Computed values

Crystal, Functional, Remark, Result
Nb3Pt/a-SiO2, DFT-r2SCAN, a learned potential made the glass, effective work function 4.12 eV; work function of the separated electrode 3.97 eV; W_sep (unrelaxed) 1.79 J/m²
BiOCl on MoTe2, r2SCAN+rVV10, -, interface binding energy 14.0 meV/Å^2; interlayer distance 3.59 Å; interfacial dipole -0.0170 eV
tetragonal MgF2 (100)/tetragonal TeO2 (101) heterointerface, r2SCAN+rVV10 with HSE06 band edges, -, Ev(film) - Ev(substrate) -3.93 eV; Ec(film) - Ec(substrate) 1.58 eV
hexagonal BN (0001)/rhombohedral RbLaO2 (0001) interface, r2SCAN+rVV10, -, interface separation energy 0.188 J/m²; d_min (film–substrate) 3.35 Å; interfacial dipole -0.0246 eV